According to r2SCAN on r2SCAN+rVV10 geometries, a Si atom (in C3H9Si; bonded to 3 C, and to O of the surface) of the adsorbed product of the step SiMe3(NMe2) → SiMe3* + NMe2* on bare rutile TiO2(110) (coverage 0.87 per nm²) (remark: the product may have lower forms) has a Bader effective charge of silicon in the ground state of 2.89 e, a Bader charge on Si in the core-hole state, including the charge of the hole of 2.24 e and an extra electrons in the adsorbate's Bader volumes with the core hole relative to the ground state (overestimate of charge transfer) of 0.26.